Relaxed structures from a DFT study of the reaction NbBr5* → NbBr4* + Br* on Si-terminated NbSi2(10-12) precovered with 9.8 H per nm²

They can include metastable forms and reference structures, such as a clean host or a free molecule. Learned potentials proposed many of the starting structures, and made any amorphous part.

A slab (H15Nb27Si60), relaxed in rev-vdW-DF2 with the first 45 atoms held:
102
Lattice="14.3393 0 0 -4.658 10.7008 0 0 0 25" pbc="T T F"
Si 10.837 1.617 6
Si 6.56 2.243 6.037
Si -0.275 5.184 6
Si 9.787 5.81 6.037
Si 2.952 8.751 6
Si -1.325 9.377 6.037
Si 13.782 0.504 6.487
Si 2.67 4.071 6.487
Si 5.897 7.638 6.487
Nb 8.364 0.541 6.881
Si 4.105 1.081 6.863
Nb 11.592 4.108 6.881
Si 7.332 4.648 6.863
Nb 0.479 7.674 6.881
Si 10.559 8.215 6.863
Nb 0.284 2.986 7.313
Nb 3.511 6.553 7.313
Nb 6.738 10.12 7.313
Nb 1.702 0.082 7.744
Nb 4.929 3.648 7.744
Nb 8.156 7.215 7.744
Si 9.119 3.031 7.763
Si -1.993 6.598 7.763
Si 1.234 10.165 7.763
Si 12.238 1.901 8.138
Si 1.126 5.468 8.138
Si 4.353 9.035 8.138
Si 6.803 2.023 8.588
Si 2.526 2.649 8.626
Si 10.03 5.59 8.588
Si 5.753 6.216 8.626
Si -1.082 9.157 8.588
Si 8.981 9.783 8.626
Si 9.748 0.911 9.076
Si -1.364 4.478 9.076
Si 1.863 8.045 9.076
Nb 4.331 0.947 9.47
Si 0.071 1.487 9.451
Nb 7.558 4.514 9.47
Si 3.298 5.054 9.451
Nb 10.785 8.081 9.47
Si 6.525 8.621 9.451
Nb 10.589 3.393 9.901
Nb -0.523 6.96 9.901
Nb 2.704 10.526 9.901
Si 5.102 3.448 10.325
Nb 0.891 4.067 10.307
Si 8.303 6.992 10.302
Nb 4.113 7.626 10.31
Nb 11.998 0.468 10.377
Si -2.798 10.549 10.359
Si 8.228 2.279 10.719
Si 11.449 5.855 10.701
Si 0.334 9.414 10.683
Si 12.842 3.005 11.136
Si 1.733 6.634 11.119
Si 9.295 9.549 11.112
Si 2.729 2.438 11.179
Si 5.929 5.99 11.23
Si 4.954 10.173 11.238
Si 5.776 1.305 11.642
Si 8.985 4.84 11.619
Si -2.179 8.463 11.688
Si 10.36 1.939 12.048
Nb 0.297 1.293 12.095
Nb 3.489 4.907 12.11
Si -0.688 5.419 12.137
Nb 6.803 8.482 12.119
Si 2.556 8.988 12.102
Nb 9.817 7.269 12.435
Nb 3.386 0.286 12.451
Nb 6.635 3.778 12.492
Nb 8.002 0.823 12.935
Si 1.066 3.709 12.927
Nb 11.204 4.394 12.858
Si 4.214 7.342 12.924
Nb 0.054 7.969 12.857
Si 12.194 0.31 12.997
Si 4.334 2.727 13.126
Si 7.535 6.224 13.129
H 1.615 0.479 13.32
Si 1.503 5.957 13.427
Si 1.024 10.283 13.481
Si 13.066 2.845 13.559
Si -2.181 6.778 13.61
Si 9.28 9.54 13.601
Si 8.975 3.263 13.684
H 6.811 7.568 13.818
H 3.669 4.053 13.863
H 10.421 8.225 13.905
Si 5.045 9.326 13.867
H 5.762 2.897 14.008
H 8.905 6.463 14.018
H 3.709 1.575 14.059
H 6.808 5.131 14.052
H 11.522 0.738 14.295
H 4.19 10.615 14.343
H 6.687 0.416 14.439
H 8.735 1.802 14.429
H 1.087 7.151 14.437
H 9.398 9.798 15.084
H 5.427 9.16 15.316
